Simulation summary

r2SCAN run on orthorhombic BiCu2K4Sb in Amm2, Sn_Sb, sublattice concentration 1/4 finished: lattice constant a = 6.368 Å, b lattice parameter = 10.71 Å, length of lattice vector c = 7.889 Å, average of the 2 shortest interatomic distances from the doping site = 2.516 Å, change in average atomic volume = 0.961 %
r2SCAN run on Co3Pd in P-6m2 finished: lattice constant a = 2.593 Å, length of lattice vector c = 8.222 Å, mass per unit volume = 9.824 g/cm3, mean distance to the closest neighbouring atom = 2.476 Å, average distance between Pd and its 12 nearest neighbours = 2.622 Å
r2SCAN run on trigonal Ag3In3Ni4 in P-3m1, Pb_In (11-fold site), sublattice concentration 1/9 finished: lattice constant a = 4.299 Å, length of lattice vector c = 10.45 Å, average of the 11 shortest interatomic distances from the doping site = 2.888 Å, change in average atomic volume = 0.665 %
PBEsol run on SrAg5In, (100) film, about 7 Å thick finished: lattice constant a = 5.491 Å, b lattice parameter = 7.185 Å, mean distance to the closest neighbouring atom = 2.804 Å, geometric thickness (center to center of the outermost atoms) = 6.118 Å
r2SCAN run on L12 MnPt3 in Pm-3m, Ge substituting for Pt, 1 in 24 finished: lattice constant a = 3.910 Å, average of the 12 shortest interatomic distances from the doping site = 2.753 Å, change in average atomic volume = 0.084 %
r2SCAN run on trigonal BaMnP2Se8 in P-3 finished: lattice constant a = 6.225 Å, length of lattice vector c = 9.045 Å, mass per unit volume = 4.846 g/cm3, mean distance to the closest neighbouring atom = 2.355 Å, shortest interatomic distance = 2.160 Å
r2SCAN run on monoclinic Cu2Sc2Zn3 in C2/m, Cd_Zn (12-fold site), sublattice concentration 1/12 finished: lattice constant a = 9.062 Å, b lattice parameter = 4.132 Å, length of lattice vector c = 6.445 Å, average of the 12 shortest interatomic distances from the doping site = 2.876 Å, change in average atomic volume = 1.627 %
r2SCAN run on W2NiB2 in Immm finished: lattice constant a = 3.189 Å, b lattice parameter = 4.543 Å, length of lattice vector c = 7.062 Å, mass per unit volume = 14.54 g/cm3, mean distance to the closest neighbouring atom = 2.089 Å, shortest interatomic distance = 1.853 Å